Simulation summary

Crystal	Symmetry	Method	Remark	Energy of mixing ΔE_mix (reference states: Ba2CaMoO6 and Sr2CaMoO6, both in space group Fm-3m) [meV per atom]
BaSr3Ca2Mo2O12	P-4m2	r²SCAN	doubtful: the cell and its end members may not have kept one structure	1.172